Task: estimate the DFT (r2SCAN) result for Ba2 Hf1 O4 (I4/mmm) (remark: doubtful: it includes the strain energy of another functional's geometry).
Answer: ΔE<sub>f</sub> -3.39 eV per atom